pristine Ru(0001), reacted COS (split into CO (on Ru) and S (on Ru)), adsorbed at an areal density of 0.99/nm² | r2SCAN on r2SCAN+rVV10 geometries (remark: other products may be lower) | work function Φ of the adsorbate/substrate system 5.32 eV
bare Mo(110), intact adsorbed BuSH, coverage 0.89 per nm² | r2SCAN on r2SCAN+rVV10 geometries (remark: at best metastable, as a reacted form is lower) | work function Φ of the adsorbate/substrate system 3.70 eV